DFT results

Formula	System	Theory	Remark	Result
scission of surface-bound Ti(NH)I3 into surface-bound TiI3 and NH on the N/Ti termination of TiN(100)	-	rev-vdW-DF2	this method missed its lab check	energy barrier for the surface reaction from the adsorbed initial state 2.62 eV
isolated Fe⁰–Pt⁰ atom pair	lowest-energy state found, zero impact parameter, as a function of c.m. collision energy	scalar-relativistic PBE0	not checked against measurements	minimum interatomic separation R_min in a collision at 300 eV 0.859 angstrom; minimum interatomic separation R_min in a collision at 1000 eV 0.648 angstrom; minimum interatomic separation R_min in a collision at 3000 eV 0.4714 angstrom
amorphous indium gallium zinc oxide with an atomic ratio of In:Ga:Zn = 1:2:1	Ga atom (bonded to 5 O; 3.79 Å from the defect) at an O vacancy (charge 0; the missing O was bonded to 1 In, 2 Ga and 1 Zn; nearest metals In at 1.4 Å, Ga at 1.8 Å, Zn at 2.5 Å, Ga at 2.5 Å and Ga at 3.5 Å)	r²SCAN	such values missed their lab check; a learned potential made the glass	⁷¹Ga quadrupole coupling C_Q (eQV_zz/h) -10.0 MHz; EFG asymmetry parameter η 0.51
gold atom replacing molybdenum in a free-standing 2H-MoS2 monolayer	-	rev-vdW-DF2	a lower bound, as the guest's own compounds aren't counted; not checked against measurements	formation energy of the neutral defect under Mo-rich conditions, with μ_Au referenced to fcc Au 6.92 eV; formation energy of the neutral defect under S-rich conditions, with μ_Au referenced to fcc Au 4.24 eV
a stack of monoclinic HfO2(001) on amorphous SiO2	interface 2	HSE06	one small model of the interface; this method missed its lab check	valence band offset (VBM of monoclinic HfO2 less that of amorphous SiO2) 0.61 eV; conduction band offset (CBM of amorphous SiO2 less that of monoclinic HfO2) 1.18 eV
amorphous solid RhSi	formed by rapid cooling of the melt	GGA-PBEsol	not fully relaxed; a learned potential made the glass	separation of the closest pair of Rh atoms 2.65 angstrom; d_min(Rh–Si) 2.25 angstrom; separation of the closest pair of Si atoms 2.36 angstrom
Gd-doped wurtzite Al0.67Sc0.33N with Gd on 12.5% of cation sites	unstressed single-domain crystal, disorder represented by a single Al26Sc16Gd6N48 quasirandom cell	r²SCAN	not checked against measurements	elastic stiffness coefficient c11 (Voigt notation) 258 GPa; elastic stiffness coefficient c12 (Voigt notation) 142 GPa; elastic stiffness coefficient c13 (Voigt notation) 125 GPa; elastic stiffness coefficient c33 (Voigt notation) 193 GPa; elastic stiffness coefficient c44 (Voigt notation) 92 GPa
amorphous Al2O3 with a surface OH density of 7.2 nm⁻²	C atom (bonded to H and 2 O) of intact adsorbed HCOOH, adsorbate coverage of 0.90 per nm²	r2SCAN ΔSCF on r2SCAN+rVV10 geometries	one small patch, and a learned potential made the glass; the surface is metastable, as it has a lower form; at best metastable, as a reacted form is lower; less sure, as electrons probably drifted into a level that the hole pulls down	C 1s core-electron binding energy (CEBE) from the adsorbate-free substrate's vacuum level on a scale anchored to one measured line 295.11 eV
perovskite SrHfO3	stress-free, space group Pnma, pseudocubic axes a ≤ b ≤ c	GGA-PBEsol	-	lattice constant a 4.065 angstrom; lattice parameter b 4.074 angstrom; c-axis length 4.074 angstrom; cell volume per formula unit 67.49 Å3
3C-silicon carbide	fluorine atom occupying a carbon lattice site, 3C polytype, charge +2, spin 1/2, about C3v symmetry, nucleus: C with 4 Si at 1.88 to 1.89 Å, 6.56 Å from the atom with the most spin, mean of 3 alike	r2SCAN on HSE06 geometries	probably depends on the cell's size	site spin magnetisation (Voronoi-cell integration) 0.002 electrons
amorphous InGaZnO4 (cooled at 3 K/ps)	Ga atom (bonded to 4 O; 2.72 Å from the defect) at interstitial H (charge -1; as H on metal; nearest metals In at 1.8 Å, Ga at 2.7 Å, Zn at 2.9 Å, Ga at 2.9 Å and In at 2.9 Å)	LAK on r2SCAN geometries	such values missed their lab check; a learned potential made the glass; usually not the lowest form at this charge; includes a lasting rearrangement of the glass	⁷¹Ga quadrupole coupling C_Q (eQV_zz/h) 31.5 MHz
(La, Ga) co-substituted perovskite SrTiO3 (4 La on Sr sites and 4 Ga on Ti sites per 8 formula units)	P1, one SQS, σij = 0, pseudocubic frame with a ≤ b ≤ c	r2SCAN+rVV10	this method missed its lab check; the cell is polar, so this may be a frozen ferroelectric's response; omits the quantum motion that keeps real SrTiO3 non-polar	polar soft-mode frequency ωSM along a 129 cm-1; b-axis soft-mode frequency 143 cm-1; frequency of the c-polarised soft phonon 129 cm-1; relative contribution of the soft mode to the lattice dielectric constant along a 0.25; fraction of the b-axis ionic permittivity due to the soft mode 0.19; c-axis soft-mode contribution normalized to the c-axis ionic dielectric constant 0.20